compound; space group; system; method; remark; result
Y₂Ga₂AlInN₆; P1, triclinic; -; PET-MAD-S 1.6+D3(BJ) (machine-learned potential); -; bulk modulus 159 GPa
InGa3Se4; P3m1; neutral In vacancy, 32-atom cell; PBE+D3(BJ); doubtful: the moment doesn't fit the electron count, so bands are partly filled on this k-mesh; "net spin moment of the cell 0.778 μB; largest spin moment on one atom 0.163 μB"
Y2CdS4; I41/amd; Tl substituting for Cd, 1 in 4; GGA-PBEsol; -; substitution energy 1.1 eV
PdSe₂ (palladium diselenide); Pa3̄, cubic; point defect Ag(Pd), on 1 of 8 sublattice sites; MACE-MPA-0 (machine-learned potential); -; substitution energy 0.6 eV